Computed values

Calculations on V5Ni in P63/mmc (on the lattice of Ta5Ni) with OFR2 (remark: doubtful) yield a calculated Eg of 0.00 eV.

With optB88-vdW, we obtain for orthorhombic BiBa3As4 in Immm, no. 71 (+2.25% uniaxial deformation along [001], cell otherwise fixed) a calculated Eg of 0.00 eV.